Calculated properties

diamond cubic elemental silicon, interstitial zinc, charge +1, spin 1/2, about Td symmetry, nucleus: Si with 4 Si at 2.36 to 2.42 Å and 1 Zn at 2.76 Å, 2.76 Å from the atom with the most spin, mean of 6 alike by DD-PBE0 on HSE06 geometries (remark: probably depends on the cell's size; the isotropic part lacks core polarization) => isotropic ²⁹Si hyperfine parameter A_iso -25.5 MHz, ²⁹Si dipolar hyperfine coupling T (A∥ = a_iso + 2T) -0.57 MHz
4H-SiC (P63mc), F on C's site next to a vacancy of C, 4H polytype, charge 0, spin 1/2, on the quasi-cubic site of C and the quasi-cubic site of C, about C1 symmetry, nucleus: Si with 4 C at 1.85 to 1.90 Å, 2.9 Å from the atom with the most spin by PBEsol on HSE06 geometries (remark: the isotropic part lacks core polarization) => isotropic ²⁹Si hyperfine parameter A_iso -23.5 MHz, ²⁹Si dipolar hyperfine coupling T (A∥ = a_iso + 2T) -1.59 MHz
α-quartz silicon dioxide, interstitial oxygen neighboring interstitial oxygen, charge +1, spin 1/2, about C2 symmetry, nucleus: Si with 4 O at 1.59 to 1.64 Å, 2.83 Å from the atom with the most spin, mean of 2 alike by r2SCAN on HSE06 geometries (remark: the isotropic part lacks core polarization) => isotropic ²⁹Si hyperfine parameter A_iso -0.78 MHz, ²⁹Si dipolar hyperfine coupling T (A∥ = a_iso + 2T) -0.61 MHz
beta-trisilicon tetranitride (P6₃/m), silicon-site manganese, charge +1, spin 1, about Cs symmetry, nucleus: Si with 4 N at 1.72 to 1.77 Å, 3.11 Å from the atom with the most spin, mean of 2 alike by PBEsol on HSE06 geometries (remark: the isotropic part lacks core polarization) => isotropic ²⁹Si hyperfine parameter A_iso -7.62 MHz, ²⁹Si dipolar hyperfine coupling T (A∥ = a_iso + 2T) -1.05 MHz